Computed values

Calculations on a neutral V vacancy (14-fold site) in V5B2P (I4/mcm) (32-atom cell) with N12 yield a density of electronic states g(E) within roughly 0.4 eV on either side of the Fermi level of 0.561 states/eV per atom.
Calculations on Si_{C} in La3Rh2C2N3 (I4/mmm) (1 in 10) with PBEsol yield a density of electronic states g(E) within roughly 0.4 eV on either side of the Fermi level of 0.299 states/eV per atom.